First-principles data

PBE0+SOC run on Al4GeO10Si (space group Amm2) finished: calculated band gap Eg = 7.16 eV
optB86b-vdW+U run on BaFeO5Sr2 (space group Immm) finished: density of electronic states g(E) within roughly 0.4 eV on either side of the Fermi level = 0.192 states/eV per atom, DOS spin polarization near EF = 95.43 %, max. atomic spin moment ms = 3.768 μB
r²SCAN run on CaGa2N4Si (space group I-42m), pressure: 12 GPa finished: lattice parameter a = 4.941 Å, c lattice constant = 7.072 Å, density = 5.072 g/cm3, average nearest-neighbor distance = 1.845 Å, shortest Ga nearest-neighbour distance = 1.952 Å, longest center-to-vertex distance in the Ga coordination polyhedron = 1.952 Å
PET-OMat-S (machine-learned potential) run on TlAl3P4 (space group P3m1) finished: lowest Γ-point phonon frequency excluding acoustic modes (imaginary reported as negative) = 47.92 1/cm
PBEsol run on Al2AsIn2N3 (space group Pm), -3% (001) biaxial strain finished: density of electronic states g(E) within roughly 0.2 eV on either side of the Fermi level = 0.148 states/eV per atom, E(ε) − E(0) = 18.80 meV/atom, average in-plane stress (σxx + σyy)/2 (tensile > 0) = -6.535 GPa
AM05 run on Pt5Ti (space group Cmmm) finished: density of electronic states g(E) within roughly 0.2 eV on either side of the Fermi level = 0.823 states/eV per atom
SOGGA11 run on Fe5Pb (space group P-3m1) finished: density of electronic states g(E) within roughly 0.2 eV on either side of the Fermi level = 0.760 states/eV per atom, DOS spin polarization near EF = -27.66 %, max. atomic spin moment ms = 2.533 μB
N12-SX run on SrMg2P2 (space group P-3m1), +2.4% uniaxial strain along [0001] finished: calculated band gap Eg = 2.09 eV
r²SCAN-L run on Ag2InSScSe3 (space group P1) (remark: doubtful) finished: harmonic mean of the directional hole effective masses = 0.851 m_e
PET-OMat-S (machine-learned potential) run on Cd3MgS4 (space group P-43m), -2.4% equibiaxial strain in (001), other strain components zero finished: E(ε) − E(0) = 11.04 meV/atom, average in-plane stress (σxx + σyy)/2 (tensile > 0) = -3.056 GPa
LAK run on AsCu3Te4 (space group P-43m), pressure: 0.5 GPa finished: density of electronic states g(E) within roughly 0.2 eV on either side of the Fermi level = 0.447 states/eV per atom
PBEsol run on BiCaMg (space group I4/mmm) finished: compression modulus = 41 GPa